Calculated properties

Calculations on neutral V_Y in yttrium hexaboride (space group Pm-3m) (28-atom cell, Y-rich) with LAK (remark: doubtful: it includes the strain energy of another functional's geometry) yield a formation enthalpy of 2.29 eV.